Task: estimate the rVV10 result for C6H6Se4 (#4) (pressurized to 0.5 GPa) (remark: doubtful).
Answer: hole eff. mass (directional harmonic avg.) 1.485 m0

Task: estimate the rev-vdW-DF2+SOC result for Al4Ce2PdPt5 (#65).
Answer: magnetic moment 0.10 Bohr magnetons per atom

Q: What does PBEsol+SOC give for AtTl (#225)?
A: The theoretical direct band gap is 0.654 eV.

Q: What does hybrid DFT (HSE06) give for Al3MoTi2 (#65)?
A: The theoretical energy gap is 0.00 eV.

Q: What does DFT (PBEsol) give for CuIrZn6 (#25)?
A: The atomic volume is 13.3 Å3/atom.

Q: What does HSEsol give for C24H14N2O2Se2 (#14) (remark: doubtful)?
A: The hole eff. mass (directional harmonic avg.) is 4.204 m0.

Q: What does WC give for NO2Ti3 (#164)?
A: The DOS near EF (about ±0.2 eV) is 0.538 states/eV per atom.

Task: estimate the r2SCAN-L result for AsGa2In2Sb3 (#166) (uniaxial strain ε = -0.75% along [0001]).
Answer: atomic volume 24.9 Å3/atom

Task: estimate the DFT (r2SCAN) result for Au2CdSiS2Se2 (C2).
Answer: G_VRH 12.00 GPa, E_Hill 32.73 GPa, Poisson's ratio (Voigt–Reuss–Hill average) 0.364, polycrystalline longitudinal sound velocity 2.919 km s⁻¹ and transverse sound velocity vt of the polycrystalline aggregate 1.350 km s⁻¹

Task: estimate the DFT (PBEsol) result for Fe3Ta2Zr (#123) (ε_biax = +1.2% in the (001) plane).
Answer: DOS near EF (about ±0.2 eV) 0.784 states/eV per atom, degree of spin polarisation around EF 62.18 %, maximum spin magnetic moment on a single atom 0.884 μB, spin-orbit-induced magnetic anisotropy energy (positive for an easy axis) 0.019 meV/atom, Ku 0.212 MJ/m³ and orbital magnetic moment μL of the most magnetic species 0.026 μB

Task: estimate the rev-vdW-DF2 result for Bi2Cl8Hg3S2 (#12) (ε_biax = +1.6% in the (100) plane).
Answer: electron effective mass 1.39 m0

Task: estimate the DFT (r2SCAN) result for Cu2GaY2 (#65).
Answer: atomic volume 19.9 Å3/atom

Q: What does DFT (PBEsol) give for Al5TiW2 (#123) (uniaxial strain ε = +1% along [110])?
A: The DOS near EF (about ±0.2 eV) is 0.639 states/eV per atom, the elastic strain energy is 1.195 meV/atom and the σ_uniaxial (tensile > 0) is 2.389 GPa.

Task: estimate the DFT (r2SCAN) result for Co4Fe3Sn2 (#164) (at the lattice parameters of Fe3Co4Ge2).
Answer: DOS near EF (about ±0.2 eV) 0.404 states/eV per atom, degree of spin polarisation around EF -25.16 % and maximum spin magnetic moment on a single atom 2.970 μB

Task: estimate the WC result for ordered MnSe0.5Te0.5 (#156) (at the lattice parameters of Cd2SeTe).
Answer: maximum spin magnetic moment on a single atom 4.424 μB

Q: What does DFT (r2SCAN) give for VMo2S4 (C2/m) (+2.4% uniaxial strain along [001], other dimensions held)?
A: The theoretical energy gap is 0.00 eV.